SrNbS3 (Pm-3m) by DFT-r2SCAN => lattice constant a 4.838 Å, density 4.059 g/cm³, mean distance to the nearest neighbour 2.619 Å